Calculated properties

wurtzite GaN (space group P63mc), Sn on Ga's site next to a vacancy of Ga, charge +1, spin 3/2, about Cs symmetry, nucleus: Ga with 4 N at 1.93 to 1.95 Å, 3.91 Å from the atom with the most spin by DD-PBE0 on HSE06 geometries (remark: the ground state is unsure; the isotropic part lacks core polarization) → A_iso(⁶⁹Ga) -30.5 MHz, dipolar hyperfine coupling T(⁶⁹Ga) (A∥ = A_iso + 2T) 1.04 MHz
monoclinic gallium sesquioxide, (Hf_Ga–Li_Ga) defect complex, charge 0, spin 1/2, on the Ga site with 6 O at a mean 2.00 Å and the Ga site with 6 O at a mean 2.00 Å, about C1 symmetry, nucleus: Ga with 4 O at 1.81 to 1.90 Å, 1.9 Å from the atom with the most spin by PBEsol on HSE06 geometries (remark: the isotropic part lacks core polarization) → A_iso(⁶⁹Ga) -70.8 MHz, dipolar hyperfine coupling T(⁶⁹Ga) (A∥ = A_iso + 2T) 2.23 MHz